DFT results

r²SCAN predicts that LaSc4Au5 (P4/mmm) has an absorption cross section per particle volume (C$_{abs}$/V) for a small sphere immersed in water, 400 to 700 nm of 27 μm²/μm³ and an absorption cross section per particle volume (C$_{abs}$/V) for a small sphere immersed in water, 700 to 1350 nm of 7.8 μm²/μm³.

r²SCAN gives Au$_{4}$MgY (C2/m) an absorption cross section per particle volume (C$_{abs}$/V) for a small sphere immersed in water, 400 to 700 nm of 24 μm²/μm³ and an absorption cross section per particle volume (C$_{abs}$/V) for a small sphere immersed in water, 700 to 1350 nm of 6.3 μm²/μm³.

r²SCAN predicts that Ti$_{6}$CO$_{2}$N$_{3}$ (C2/m) has an absorption cross section per particle volume (C$_{abs}$/V) for a small sphere immersed in water, 400 to 700 nm of 40 μm²/μm³ and an absorption cross section per particle volume (C$_{abs}$/V) for a small sphere immersed in water, 700 to 1350 nm of 3.5 μm²/μm³.

r²SCAN predicts that Al$_{2}$Pd$_{2}$ZrMg (P-3m1) has an absorption cross section per particle volume (C$_{abs}$/V) for a small sphere immersed in water, 400 to 700 nm of 18 μm²/μm³ and an absorption cross section per particle volume (C$_{abs}$/V) for a small sphere immersed in water, 700 to 1350 nm of 7.9 μm²/μm³.

r²SCAN gives RhNiHf$_{2}$ (P2$_{1}$/m) an absorption cross section per particle volume (C$_{abs}$/V) for a small sphere immersed in water, 400 to 700 nm of 15 μm²/μm³ and an absorption cross section per particle volume (C$_{abs}$/V) for a small sphere immersed in water, 700 to 1350 nm of 4.9 μm²/μm³.

r²SCAN predicts that Sc$_{5}$TeSe$_{5}$ (C2/m) has an absorption cross section per particle volume (C$_{abs}$/V) for a small sphere immersed in water, 400 to 700 nm of 7.8 μm²/μm³ and an absorption cross section per particle volume (C$_{abs}$/V) for a small sphere immersed in water, 700 to 1350 nm of 23 μm²/μm³.

r²SCAN gives AlCuSc (Imma) an absorption cross section per particle volume (C$_{abs}$/V) for a small sphere immersed in water, 400 to 700 nm of 24 μm²/μm³ and an absorption cross section per particle volume (C$_{abs}$/V) for a small sphere immersed in water, 700 to 1350 nm of 5.4 μm²/μm³.

r²SCAN gives IrRh$_{2}$Ge$_{4}$ (C2/m) an absorption cross section per particle volume (C$_{abs}$/V) for a small sphere immersed in water, 400 to 700 nm of 12 μm²/μm³ and an absorption cross section per particle volume (C$_{abs}$/V) for a small sphere immersed in water, 700 to 1350 nm of 5.0 μm²/μm³.

r²SCAN gives Sc4Ir2Au (R-3m) an absorption cross section per particle volume (C$_{abs}$/V) for a small sphere immersed in water, 400 to 700 nm of 17 μm²/μm³ and an absorption cross section per particle volume (C$_{abs}$/V) for a small sphere immersed in water, 700 to 1350 nm of 5.8 μm²/μm³.

r²SCAN predicts that BaIrSn2 (Cmcm) has an absorption cross section per particle volume (C$_{abs}$/V) for a small sphere immersed in water, 400 to 700 nm of 18 μm²/μm³ and an absorption cross section per particle volume (C$_{abs}$/V) for a small sphere immersed in water, 700 to 1350 nm of 9.2 μm²/μm³.

r²SCAN gives Ga$_{6}$Pd$_{7}$Hf$_{4}$ (Im-3m) an absorption cross section per particle volume (C$_{abs}$/V) for a small sphere immersed in water, 400 to 700 nm of 15 μm²/μm³ and an absorption cross section per particle volume (C$_{abs}$/V) for a small sphere immersed in water, 700 to 1350 nm of 5.1 μm²/μm³.

r²SCAN predicts that RuNb$_{7}$ (I4/mmm) has an absorption cross section per particle volume (C$_{abs}$/V) for a small sphere immersed in water, 400 to 700 nm of 11 μm²/μm³ and an absorption cross section per particle volume (C$_{abs}$/V) for a small sphere immersed in water, 700 to 1350 nm of 3.4 μm²/μm³.

r²SCAN predicts that MgFeRh2 (P4/mmm) has an absorption cross section per particle volume (C$_{abs}$/V) for a small sphere immersed in water, 400 to 700 nm of 12 μm²/μm³ and an absorption cross section per particle volume (C$_{abs}$/V) for a small sphere immersed in water, 700 to 1350 nm of 4.1 μm²/μm³.

r²SCAN predicts that ReAcH$_{9}$ (P6$_{3}$/mmc) has an absorption cross section per particle volume (C$_{abs}$/V) for a small sphere immersed in water, 400 to 700 nm of 11 μm²/μm³ and an absorption cross section per particle volume (C$_{abs}$/V) for a small sphere immersed in water, 700 to 1350 nm of 11 μm²/μm³.

r²SCAN predicts that Sn$_{3}$Y$_{2}$ (P4/m) has an absorption cross section per particle volume (C$_{abs}$/V) for a small sphere immersed in water, 400 to 700 nm of 14 μm²/μm³ and an absorption cross section per particle volume (C$_{abs}$/V) for a small sphere immersed in water, 700 to 1350 nm of 4.1 μm²/μm³.

r²SCAN predicts that Ir$_{5}$ScP (P4/mmm) has an absorption cross section per particle volume (C$_{abs}$/V) for a small sphere immersed in water, 400 to 700 nm of 11 μm²/μm³ and an absorption cross section per particle volume (C$_{abs}$/V) for a small sphere immersed in water, 700 to 1350 nm of 4.5 μm²/μm³.

r²SCAN predicts that Sn$_{4}$Pd$_{2}$Rh (R-3m) has an absorption cross section per particle volume (C$_{abs}$/V) for a small sphere immersed in water, 400 to 700 nm of 14 μm²/μm³ and an absorption cross section per particle volume (C$_{abs}$/V) for a small sphere immersed in water, 700 to 1350 nm of 5.8 μm²/μm³.

r²SCAN gives Al$_{3}$Pt$_{2}$Sr (C2/m) an absorption cross section per particle volume (C$_{abs}$/V) for a small sphere immersed in water, 400 to 700 nm of 30 μm²/μm³ and an absorption cross section per particle volume (C$_{abs}$/V) for a small sphere immersed in water, 700 to 1350 nm of 4.2 μm²/μm³.

r²SCAN predicts that Hf2ZrO (Pnna) has an absorption cross section per particle volume (C$_{abs}$/V) for a small sphere immersed in water, 400 to 700 nm of 14 μm²/μm³ and an absorption cross section per particle volume (C$_{abs}$/V) for a small sphere immersed in water, 700 to 1350 nm of 4.6 μm²/μm³.

r²SCAN predicts that Ni3Pd2Ga8 (Cmmm) has an absorption cross section per particle volume (C$_{abs}$/V) for a small sphere immersed in water, 400 to 700 nm of 20 μm²/μm³ and an absorption cross section per particle volume (C$_{abs}$/V) for a small sphere immersed in water, 700 to 1350 nm of 4.2 μm²/μm³.

r²SCAN predicts that Cu$_{4}$Sc$_{2}$CaSi$_{4}$ (Immm) has an absorption cross section per particle volume (C$_{abs}$/V) for a small sphere immersed in water, 400 to 700 nm of 12 μm²/μm³ and an absorption cross section per particle volume (C$_{abs}$/V) for a small sphere immersed in water, 700 to 1350 nm of 5.4 μm²/μm³.

r²SCAN predicts that NiAu6Zn (P4/mmm) has an absorption cross section per particle volume (C$_{abs}$/V) for a small sphere immersed in water, 400 to 700 nm of 24 μm²/μm³ and an absorption cross section per particle volume (C$_{abs}$/V) for a small sphere immersed in water, 700 to 1350 nm of 3.5 μm²/μm³.

r²SCAN gives Zn$_{2}$Pt$_{3}$La (P6/mmm) an absorption cross section per particle volume (C$_{abs}$/V) for a small sphere immersed in water, 400 to 700 nm of 19 μm²/μm³ and an absorption cross section per particle volume (C$_{abs}$/V) for a small sphere immersed in water, 700 to 1350 nm of 4.4 μm²/μm³.

r²SCAN predicts that Sn$_{6}$MgSr (Amm2) has an absorption cross section per particle volume (C$_{abs}$/V) for a small sphere immersed in water, 400 to 700 nm of 11 μm²/μm³ and an absorption cross section per particle volume (C$_{abs}$/V) for a small sphere immersed in water, 700 to 1350 nm of 3.4 μm²/μm³.